We ran transition-state theory on rev-vdW-DF2//r2SCAN+rVV10 on the reaction O-H* + HfCl4 → O-HfCl3* + HCl at a full inhibitor layer of FC6H4NH2 (bound by FC6H4NH2 + OH* → C6H5NF* + H2O; 3.3 per nm²) on a-HfO2 (6.7 OH/nm²) (surface cell area 1.19 nm², p = 10 Pa) (remark: not checked against measurements; from a constrained structure, not a true saddle; one patch of a glass that a learned potential made; the top may be a constrained point on the way into the layer; with estimated vibrations) and found that its Arrhenius activation energy Ea with the adsorbed state as initial state, T = 250 °C is 0.46 eV, its log10 k_fwd (k_fwd in s⁻¹, adsorbed reactant) at 250 °C is 9.4 and its log10 of the fraction of impinging molecules that react at 250 °C is -3.4. When the reaction O-[C3H9Si]* + AlH3(NMe3) → O-AlH2(NMe3)* + [C3H9Si]H (AlH3(NMe3) = trihydrido(trimethylamine)aluminium) at a full inhibitor layer of (dimethylamino)trimethylsilane (bound by SiMe3(NMe2) + H* → SiC3H9* + C2H7N; 2.8 per nm²), less one molecule per cell, on amorphous SiO2 with 4.1 OH per nm² (1.45 nm² cell) is calculated with rev-vdW-DF2//r2SCAN+rVV10 (remark: not checked against measurements; from a constrained structure, not a true saddle; one patch of a glass that a learned potential made; the slab has a lower form), the saddle-point energy relative to the isolated reactants is 0.50 eV and the transition-state energy relative to the adsorbed state is 1.10 eV. We ran RPBE//r2SCAN+rVV10 on the reaction C5H13O2Si* + H2 → C5H14O2Si + H* at a full inhibitor layer of trimethoxy(propyl)silane (bound by Si(nPr)(OMe)3 → SiC5H13O2* + CH2O* + ½ H2; 2.0 per nm²) on clean molybdenum (110) surface (1.54 nm² supercell) (remark: r2SCAN+rVV10 missed its lab check on layers' densities and losses) and found that its energy of the adsorbed products relative to the separated reactants is -0.04 eV, its overall energy change of reaction from isolated reactants to isolated products is -1.12 eV and its byproduct desorption energy, E_des is -1.08 eV. When tetrakis(dimethylamido)hafnium adsorbed on a full inhibitor layer of butanethiol (bound by BuSH → C4H9S* + ½ H2; 5.3 per nm²) on (110) face of tungsten with a half monolayer of atomic oxygen adsorbed in threefold hollow positions (2×1 periodicity) (1.70 nm² supercell) is calculated with r2SCAN+rVV10 (remark: not checked against measurements), the molecular ΔE_ads (negative for binding) is -0.65 eV. When the reaction Mo(CO)6 → Mo(CO)5* + CO* at a full inhibitor layer of acetylacetone (enol) (bound by Hacac → C5H7O2* + ½ H2; 3.4 per nm²), less one molecule per cell, on bare TiN(100) (1.78 nm² cell, gas at 10 Pa) is calculated with transition-state theory on optB88-vdW//r2SCAN+rVV10 (remark: not checked against measurements; the top may be a constrained point on the way into the layer; with estimated vibrations), the Arrhenius activation energy Ea with the adsorbed state as initial state, T = 250 °C is 0.47 eV, the log10 k_fwd (k_fwd in s⁻¹, adsorbed reactant) at 250 °C is 6.1, the lg(k_rev/s⁻¹), T = 250 °C is 11.7 and the log10(forward TOF / s⁻¹) at 250 °C, without the back reaction is -2.2. We ran r2SCAN+rVV10 on the reaction Ru(EtCp)2 → C14H17Ru* + H* (by C-H scission; Ru(EtCp)2 = bis(ethylcyclopentadienyl)ruthenium) at a full inhibitor layer of phenol (bound by phenol → C6H5O* + ½ H2; 2.5 per nm²) on clean ruthenium (0001) surface (1.57 nm² supercell) (remark: not checked against measurements; the inhibitors move aside, over an unknown barrier) and found that its saddle-point energy relative to the isolated reactants is 1.79 eV, its transition-state energy relative to the adsorbed state is 2.75 eV, its TS energy on the inhibited surface relative to that on the uninhibited surface, each at its best site is 4.08 eV and its energy of the adsorbed products relative to the separated reactants is 0.94 eV. We ran transition-state theory on r2SCAN+rVV10 on the reaction O-[C5H10F3Si]* + MoO2Cl2 → O-MoO2Cl* + [C5H10F3Si]Cl at a full inhibitor layer of (dimethylamino)dimethyl(3,3,3-trifluoropropyl)silane (bound by SiMe2(C2H4CF3)(NMe2) + H* → SiC5H10F3* + C2H7N; 1.8 per nm²), less one molecule per cell, on a-Al2O3 (7.2 OH/nm²) (surface cell area 1.11 nm², p = 10 Pa) (remark: not checked against measurements; one patch of a glass that a learned potential made; the slab has a lower form; with estimated vibrations) and found that its log10 of the pre-exponential factor for the reaction from the adsorbed state in s⁻¹ at 400 °C is 13.2 and its log10 k_fwd (k_fwd in s⁻¹, adsorbed reactant) at 400 °C is 0.5. When the initial uptake of (cyclopentadienyl)tris(dimethylamido)hafnium with no inhibitor on pair of bare Cu(100) and, as its reference, amorphous SiO2 with 4.1 OH/nm² (at 10 Pa precursor) is calculated with transition-state theory on rev-vdW-DF2//r2SCAN+rVV10 (no better than guessing on published processes) (remark: this method missed its lab check on sticking probabilities; first steps on ideal surfaces, not a film's selectivity; one patch of a glass that a learned potential made; the limits are for a further step that takes 1 s or no time; the slab has a lower form; this approach missed its lab check on selectivity; uptake on Cu(100) may be too high), the lower bound on the base-10 logarithm of the uptake rate on Cu(100) relative to SiO2 at 350 °C is -8.0 and the upper limit of log10 of the uptake rate on Cu(100) over that on SiO2 at 350 °C is -5.8.